Computed values

We ran PBEsol on SbSi (Fm-3m, no. 225) and found that its density of states within about 0.2 eV of the Fermi level is 0.426 states/eV per atom, its mean Fermi velocity is 14.29 10⁵ m/s, its shear modulus (Hill average) is 47.26 GPa, its Young's modulus (Hill average) is 118.8 GPa, its energy relative to the P-6m2 structure is -315.7 meV/atom and its Poisson's ratio (Hill average) is 0.257.
When Ni3Cu3Al2 (P-4m2) (-1.5% biaxial strain in the (110) plane, other dimensions held) is calculated with PBE, the density of states within about 0.2 eV of the Fermi level is 0.326 states/eV per atom.
We ran WC on Te8WZr (P422, no. 89) and found that its density of states within about 0.2 eV of the Fermi level is 0.305 states/eV per atom.
When AlPd3 (Pm-3m, no. 221) is calculated with PBE, the density of states within about 0.2 eV of the Fermi level is 0.803 states/eV per atom and the mean Fermi velocity is 3.405 10⁵ m/s.
When hcp Cd (at 3 GPa) is calculated with r²SCAN, the density of states within about 0.2 eV of the Fermi level is 0.203 states/eV per atom and the mean Fermi velocity is 14.93 10⁵ m/s.
When BiNa2SbSc (P4/nmm, no. 129) is calculated with LDA, the density of states within about 0.2 eV of the Fermi level is 0.807 states/eV per atom.
When Ag2Li (P-62m, no. 189) (uniaxial [1-100] strain of -2.4%) is calculated with RPBE (remark: doubtful: the k-mesh, or the interpolation on it, may be too coarse), the density of states within about 0.2 eV of the Fermi level is 0.255 states/eV per atom.
We ran PW91 on Pb5C4Ge (R3m) (at 1 GPa) and found that its density of states within about 0.2 eV of the Fermi level is 0.193 states/eV per atom.
When S4VW (P-6m2, no. 187) (with the lattice vectors of WMoS4) is calculated with r²SCAN, the density of states within about 0.2 eV of the Fermi level is 0.155 states/eV per atom, the spin polarisation near the Fermi level is -70.95 % and the largest spin moment on one atom is 0.962 μB.
When antiperovskite InLa3N (at 1 GPa) is calculated with r²SCAN, the density of states within about 0.2 eV of the Fermi level is 0.435 states/eV per atom.
We ran revPBE on CsCl-type AlRu and found that its density of states within about 0.2 eV of the Fermi level is 0.839 states/eV per atom and its mean Fermi velocity is 5.237 10⁵ m/s.
When CdO2Te2Zn3 (P-4m2, no. 115) is calculated with PBE (remark: doubtful), the density of states within about 0.2 eV of the Fermi level is 0.045 states/eV per atom.